GeSi3 in C2/m, no. 12, (001) face, 13.4 Å thick hydrogen-passivated film / PBE / electron affinity 3.74 eV
PbGeSe2 in I41/amd / B3LYP (remark: doubtful: it includes the strain energy of another functional's geometry) / mixing energy relative to PbSe and GeSe in the I4/mmm structure -8.412 meV atom⁻¹
CdAl in R-3m, no. 166, (10-10) face, t_film = 4.3 Å / PBE (remark: doubtful) / electronic density of states near the Fermi level (within about 0.2 eV) 0.451 states/eV per atom
PbBrI in R3m, no. 160, 2D sheet, 3 monolayers / LDA / energy of cleavage 0.14 J/m²
Fe5Ni2 in C2/m, no. 12 / PBEsol / electronic density of states near the Fermi level (within about 0.2 eV) 1.075 states/eV per atom / spin polarisation near the Fermi level -12.84 % / largest local magnetic moment (spin contribution) 2.365 μ_B
lithium osmate in R-3c, no. 167 / r2SCAN+rVV10 / formation energy from the elements -1.49 eV atom⁻¹
rutile tungsten dioxide, (100) face, t_film = 12.5 Å / PBEsol / vacuum work function 6.07 eV [experiment: WO2 (P21/c): work function 4.95 eV]
Cs4SnGeCl12 in R-3m, no. 166 / LDA (remark: doubtful) / harmonic average of the effective mass of holes over crystal directions 2.349 m0